| Compound | Symmetry | Case | Theory | Volume per atom [Å^3/atom] |
|---|---|---|---|---|
| ZrTiAs2 | P-3m1, No. 164 | - | r2SCAN-L | 19.1 |
| Ta3P5 | Cmcm, No. 63 | +3% (010) biaxial strain | DFT-HSE06 | 19.3 |
| ZnHgO2 | C2/c, No. 15 | - | CHGNet 0.3.0 (machine-learned potential) | 14.1 |
| CdSiF6 | Fm-3m | - | SCAN+rVV10 | 14.8 |